Computed values

| crystal | symmetry | case | theory | result |
|---|---|---|---|---|
| orthorhombic Hf-V-Ag compound Hf3V3Ag4 | Amm2, orthorhombic | - | DFT (PBEsol) | density of states N(E) averaged over approximately EF ± 0.4 eV 0.926 states/eV per atom |
| HfGa2-type TiAl2 | - | substitutional Li impurity at the Ti site (LiTi), 1 in 8 | HSE06 hybrid DFT | density of states N(E) averaged over approximately EF ± 0.4 eV 0.313 states/eV per atom |
| tetragonal lanthanum rhodium gold arsenide (La2Rh4AuAs3) | P-4m2, tetragonal | neutral Rh vacancy (VRh) (site 3 of 3), 30-atom cell | HSE06 hybrid DFT | density of states N(E) averaged over approximately EF ± 0.4 eV 0.415 states/eV per atom |
| monoclinic Pd-Ag-Zn compound Pd8AgZn2 | C2/m, monoclinic | - | HSE06 hybrid DFT | density of states N(E) averaged over approximately EF ± 0.4 eV 0.445 states/eV per atom |
| tetragonal Ta-Au-Cu compound TaAu2Cu | P4/mmm, tetragonal | neutral antisite Au on the Ta sublattice (AuTa), 32-atom cell | DFT (PBEsol) | density of states N(E) averaged over approximately EF ± 0.4 eV 0.542 states/eV per atom |
| ZrTa2NbN4 | P4mm | Hf substituting for Zr, 1 in 4 | HSEsol | density of states N(E) averaged over approximately EF ± 0.4 eV 0.301 states/eV per atom |
| trigonal TiPt4S3Se7 | P3m1, trigonal | substitutional P impurity at the S site (PS) (site 1 of 3), 1 in 9 | BEEF-vdW | density of states N(E) averaged over approximately EF ± 0.4 eV 0.245 states/eV per atom |
| monoclinic Nb-Mo compound Nb5Mo | C2/m, monoclinic | - | HSE06 hybrid DFT | density of states N(E) averaged over approximately EF ± 0.4 eV 1.000 states/eV per atom |
| orthorhombic Sr-Au-Zn-Sn compound Sr2AuZn4Sn3 | C222, orthorhombic | substitutional Ag impurity at the Zn site (AgZn) (site 2 of 3), 1 in 12 | HSE06 hybrid DFT | density of states N(E) averaged over approximately EF ± 0.4 eV 0.284 states/eV per atom |
| tetragonal tungsten molybdenum oxide (W4MoO12) | I4/mmm, tetragonal | neutral W vacancy (VW), 34-atom cell | r2SCAN meta-GGA | density of states N(E) averaged over approximately EF ± 0.4 eV 0.210 states/eV per atom; spin polarization ratio near the Fermi energy -3.73 %; largest local spin magnetic moment μ_spin 1.433 μ_B |
| tetragonal La-Cu-Ga compound La2Cu2Ga | P4/mbm, tetragonal | substitutional Ge impurity at the Ga site (GeGa), 1 in 6 | DFT (PBEsol) | density of states N(E) averaged over approximately EF ± 0.4 eV 0.723 states/eV per atom |
| 1T-platinum diselenide | - | - | rMS-RPBEl | density of states N(E) averaged over approximately EF ± 0.4 eV 0.227 states/eV per atom |
| cubic Ni-Al compound NiAl2 | Fm-3m, cubic | - | mBEEF | density of states N(E) averaged over approximately EF ± 0.4 eV 0.428 states/eV per atom |
| tetragonal Hf-Ni-Zn-Al compound HfNi2ZnAl4 | I4/mmm, tetragonal | - | r2SCAN meta-GGA | density of states N(E) averaged over approximately EF ± 0.4 eV 0.363 states/eV per atom |
| SrCaMg6 | P4/mmm | - | HSE06 hybrid DFT | density of states N(E) averaged over approximately EF ± 0.4 eV 0.458 states/eV per atom |
| monoclinic calcium ruthenium oxide (Ca2Ru3O8) | C2/m, monoclinic | - | r2SCAN meta-GGA | density of states N(E) averaged over approximately EF ± 0.4 eV 0.420 states/eV per atom; spin polarization ratio near the Fermi energy -41.21 %; largest local spin magnetic moment μ_spin 1.305 μ_B |
| rhombohedral chromium manganese sulfide (CrMn3S6) | R-3, rhombohedral | - | DFT (PBEsol) | density of states N(E) averaged over approximately EF ± 0.4 eV 0.575 states/eV per atom; spin polarization ratio near the Fermi energy -15.07 %; largest local spin magnetic moment μ_spin 2.323 μ_B |
| orthorhombic La-Pd compound La3Pd | Cmcm, orthorhombic | neutral native La interstitial (La(i)), 24-atom cell | DFT (PBEsol) | density of states N(E) averaged over approximately EF ± 0.4 eV 1.175 states/eV per atom |
| Ti5Al2C3 | R-3m | Mg substituting for Al, 1 in 8 | HISS | density of states N(E) averaged over approximately EF ± 0.4 eV 0.247 states/eV per atom |
| hexagonal Mg-Zn compound Mg5Zn3 | P63/mcm, hexagonal | substitutional Au impurity at the Mg site (AuMg) (8-fold site), 1 in 20 | r²SCAN+SOC | density of states N(E) averaged over approximately EF ± 0.4 eV 0.308 states/eV per atom |
| trigonal Ba-Sr-Ag compound Ba2SrAg6 | P-31m, trigonal | neutral antisite Sr on the Ba sublattice (SrBa), 27-atom cell | r²SCAN+SOC | density of states N(E) averaged over approximately EF ± 0.4 eV 0.392 states/eV per atom |
| V12Al3Ge | Pmmm | - | optB88-vdW | density of states N(E) averaged over approximately EF ± 0.4 eV 1.357 states/eV per atom |
| tetragonal Pd-Ag-Bi compound Pd9AgBi2 | P4/mmm, tetragonal | - | MS-B86bl | density of states N(E) averaged over approximately EF ± 0.4 eV 0.659 states/eV per atom |
| rhombohedral Al2AsSb | R-3m, rhombohedral | - | HSE06 hybrid DFT | density of states N(E) averaged over approximately EF ± 0.4 eV 0.279 states/eV per atom |